Computed values

DFT (PBEsol) predicts that the band of the Si-O stretch of OH bonded to Si and Ta (mixed with the Si-O stretch of OH bonded to Si; one mode per cell) at the reacting site before the step Ta-O-H* + HfCl4 → Ta-O-HfCl3* + HCl (earlier: TaCl5 binds at O-H and loses Cl as HCl, then H2O replaces the grafted group's Cl with OH, releasing HCl (four times)) on hydroxylated α-cristobalite SiO<sub>2</sub>(101) (single silanols, 4.9 OH/nm²) (supercell cross-section 1.6 nm²) (remark: such values missed their lab check in r2SCAN+rVV10) has a harmonic wavenumber of 879 cm-1. HSE06 at r²SCAN's lattice gives a defect pair of an oxygen substitutional on phosphorus and a phosphorus antisite on the indium site in zincblende InP [F-43m] (charge +1, C3v symmetry, local vibrational mode: the highest of 7 found about its light atoms, 2-fold degenerate) (remark: further local modes may be missing) a harmonic wavenumber (64-site cell, one k-point) of 439 cm-1. r²SCAN+rVV10 predicts that a loss peak (mostly the rock of CH3 bonded to C) in the infrared difference spectrum (after less before, reacting groups only, field normal to the surface, 20 cm-1 line width) of the step O-AlMe(OiPr)* + H2O → O-Al(OH)(OiPr)* + CH4 (earlier: AlMe2(OiPr) monomer binds at O-H and loses Me as CH4) on InGaZnO<sub>4</sub> (amorphous, surface OH: 6.9 nm⁻²) (supercell cross-section 1.2 nm²) (remark: such values missed their lab check in r2SCAN+rVV10; one small patch, and a learned potential made the glass; the product may have lower forms) has a harmonic wavenumber of 1141 cm-1. rev-vdW-DF2 gives the band of the Si-N stretch of NH2 bonded to Si (2 modes per cell) at the reacting site after the step N-H* + HfCl4 → N-HfCl3* + HCl on Si(100)-(2×1), with one NH2 and one H on each dimer, and every NH2 on the same side of the row (1.2 nm² cell) (remark: the product may have lower forms) a harmonic wavenumber (intensity-weighted mean) of 775 cm-1. PBEsol at r²SCAN's lattice gives P on N's site next to interstitial F in wurtzite GaN [P63mc] (charge +1, Cs symmetry, local vibrational mode: the 3rd highest of 4, an asymmetric Ga-P-Ga stretch, in a phonon gap) (remark: its lab check passed, but had no case like this) a harmonic wavenumber of 458 cm-1. DFT (r2SCAN) predicts that a defect pair of an oxygen substitutional on phosphorus and a silicon substitutional on gallium in zincblende GaP [F-43m] (charge 0, Cs symmetry, local vibrational mode: the 3rd highest of 6) has a harmonic wavenumber of 442 cm-1, a harmonic wavenumber (64-site cell, one k-point) of 439 cm-1, a harmonic wavenumber (¹⁸O in place of ¹⁶O at the defect's O) of 440 cm-1 and a harmonic wavenumber (³⁰Si in place of ²⁸Si at the defect's Si) of 436 cm-1. DFT (PBEsol) predicts that the band of the symmetric N-H stretch of hydrogen-bonded NH2 bonded to Si (6 modes per cell) at the reacting site before the step N-H* + HfCl4 → N-HfCl3* + HCl on NH<sub>2</sub>/NH-terminated β-Si<sub>3</sub>N<sub>4</sub>(10-10) (4.5 NH<sub>2</sub> nm⁻², 4.5 NH nm⁻²) (supercell cross-section 1.3 nm²) (remark: such values missed their lab check in r2SCAN+rVV10) has a harmonic wavenumber (intensity-weighted mean) of 3260 cm-1. DFT (PBEsol) gives the band of the symmetric C-H stretch of CH3 bonded to N (one mode per cell) at the reacting site after the step SiMe3(NMe2) → SiMe3* + NMe2* on (2×1)-O on Mo(110), 0.5 ML, threefold hollow adsorption (supercell cross-section 1.1 nm²) (remark: such values missed their lab check in r2SCAN+rVV10; the product may have lower forms) a harmonic wavenumber of 2896 cm-1. r²SCAN+rVV10 predicts that the band of the bend of CH bonded to two C (the 7th highest in wavenumber of 9 such; one mode per cell) at the reacting site after the step O-H* + SiPh(OMe)3 → O-SiPh(OMe)2* + MeOH on hydroxylated α-Al<sub>2</sub>O<sub>3</sub>(0001) (15.3 bridging OH/nm²) (supercell cross-section 1.4 nm²) (remark: such values missed their lab check in r2SCAN+rVV10; the product may have lower forms) has a harmonic wavenumber of 875 cm-1 and a harmonic wavenumber with D in place of H of 681 cm-1. rev-vdW-DF2 predicts that the band of the Zn-O stretch of OH bonded to Zn (4 modes per cell) on hydroxylated wurtzite ZnO(10-10), with 3.0 terminal OH, 3.0 bridging OH and 3.0 H2O per nm² (1.3 nm² cell) (remark: such values missed their lab check in r2SCAN+rVV10) has a harmonic wavenumber (intensity-weighted mean) of 463 cm-1. PBEsol at r²SCAN's lattice predicts that a defect pair of a nitrogen substitutional on oxygen and a silicon substitutional on zirconium in monoclinic ZrO<sub>2</sub> (charge -1, at a 4-fold site of O, C1 symmetry, local vibrational mode: the highest of 3, mainly a stretch of O-Si) (remark: its lab check passed, but had no case like this) has a harmonic wavenumber of 838 cm-1. DFT (PBEsol) predicts that the band of the skeletal bend at N bonded to two Au and two C (mixed with the rock of CH3 bonded to N; the higher in wavenumber of 2 such; one mode per cell) at the reacting site after the step SiMe3(NMe2) → SiMe3* + NMe2* on bare Au(111) (1.2 nm² cell) (remark: such values missed their lab check in r2SCAN+rVV10; the real surface's full reconstruction is left out; the product may have lower forms) has a harmonic wavenumber of 466 cm-1. rev-vdW-DF2 predicts that the band of the Hf-O stretch of OH bonded to two Hf (the lower in wavenumber of 2 such; one mode per cell) at the reacting site after the step O-H* + HfBr4 → O-HfBr3* + HBr on hydroxylated (-111) surface of monoclinic HfO<sub>2</sub> with 2.3 terminal OH/nm² and 2.3 bridging OH/nm² (supercell cross-section 1.3 nm²) (remark: such values missed their lab check in r2SCAN+rVV10; the product may have lower forms; less sure, as it couples to atoms that were held) has a harmonic wavenumber of 420 cm-1. rev-vdW-DF2 predicts that the band of the rock of CH3 bonded to N (mixed with the antisymmetric N-C stretch of CH3 bonded to N; the 2nd highest in wavenumber of 3 such; 6 modes per cell) at the reacting site after the step Ti(NMe2)4 → Ti(NMe2)3* + NMe2* on clean (0001) surface of ruthenium (supercell cross-section 1.0 nm²) (remark: such values missed their lab check in r2SCAN+rVV10; the product may have lower forms) has a harmonic wavenumber (intensity-weighted mean) of 1105 cm-1. HSE06 at r²SCAN's lattice gives a defect pair of a silver substitutional on zinc and hydrogen at an interstitial site in zincblende ZnS (charge 0, C3v symmetry, local vibrational mode: the 3rd highest of 4, mostly of atoms other than the defect's H, 2-fold degenerate, in a phonon gap) (remark: its lab check passed, but had no case like this) a harmonic wavenumber (64-site cell, one k-point) of 261 cm-1. RPBE at r²SCAN's lattice predicts that O on N's site next to S on N's site in wurtzite AlN [P63mc] (charge 0, C1 symmetry, local vibrational mode: the only one, in a phonon gap) (remark: its lab check passed, but had no case like this) has a harmonic wavenumber of 593 cm-1.